First-principles data

Li$_{5}$AgO$_{2}$S in P4/mmm, +1.5% uniaxial strain along [100] by optB88-vdW -> electron effective mass 0.96 m_0
BaSrTi$_{2}$O$_{6}$ (BST50) in P4/mmm, +1.2% uniaxial strain along [100] by r2SCAN -> electron effective mass 0.62 m_0
In$_{2}$AlBN$_{4}$ in Cm by AM05 -> electron effective mass 0.17 m_0
SiO$_{2}$ (silica) in C2/c, -0.75% biaxial strain in the (001) plane by PBEsol -> electron effective mass 0.90 m_0; vs observed: SiO2 (amorphous): electron mass = 0.5 m_e (film, tunnelling effective mass, thermally grown thin oxide, Fowler-Nordheim tunnelling)
AlInGa2O6 in P-3m1, -1% biaxial strain in the (0001) plane by PBEsol -> electron effective mass 0.25 m_0
ZnTeO$_{4}$ in P2/c by PBE -> electron effective mass 0.21 m_0
Sb2S2Te in I41md by r2SCAN+D3(BJ) -> electron effective mass 1.32 m_0
CdZn3S4 in Cm, at 12 GPa by GLLB-SC -> electron effective mass 0.21 m_0
CsO$_{3}$Cl in Pmn2$_{1}$, +3% biaxial strain in the (100) plane by LDA -> electron effective mass 1.31 m_0
Ga$_{5}$PAs$_{4}$ in R3m, +1.5% biaxial strain in the (0001) plane, other dimensions held by r2SCAN -> electron effective mass 0.06 m_0
GaAlN$_{2}$ in Pmn2$_{1}$, -1.5% biaxial strain in the (100) plane by PBEsol -> electron effective mass 0.26 m_0
Al$_{2}$O$_{3}$ (alumina) in R$\bar{3}$, -3% biaxial strain in the (0001) plane by PBE -> electron effective mass 0.40 m_0
CdZn$_{5}$SeTe$_{5}$ in P3m1, +0.8% biaxial strain in the (11-20) plane by vdW-DF -> electron effective mass 0.10 m_0
Pb$_{2}$ZrSnO$_{6}$ in P4mm by PBEsol -> electron effective mass 0.37 m_0
Sr$_{2}$AlTaO$_{6}$ (strontium aluminum tantalate) in P4/mmm by PW91 -> electron effective mass 0.42 m_0
Ta$_{3}$SbO$_{10}$ in Pmm2, +2.4% uniaxial strain along [001] by PBEsol -> electron effective mass 0.63 m_0
BaCaZr2O6 in Fm-3m by rSCAN -> electron effective mass 0.52 m_0
rhombohedral perovskite BiAlO$_{3}$ by GLLB-SC -> electron effective mass 0.43 m_0
monoclinic SrBiO$_{3}$, +4.5% biaxial strain in the (001) plane by r2SCAN -> electron effective mass 0.37 m_0
ScGe2SbSe5 in P3m1 by GLLB-SC (remark: doubtful) -> electron effective mass 0.59 m_0
GeSi$_{2}$N$_{4}$ in Pm, +1.5% uniaxial strain along [100] by GFN1-xTB (tight binding) -> electron effective mass 0.87 m_0
Zn$_{4}$SnSiO$_{8}$ in F$\bar{4}$3m by PBE -> electron effective mass 0.23 m_0
LiZn2InSe4 in I-42m by PBE -> electron effective mass 0.14 m_0
PbZrO$_{3}$ (lead zirconate) in I4/mcm by PBEsol -> electron effective mass 0.30 m_0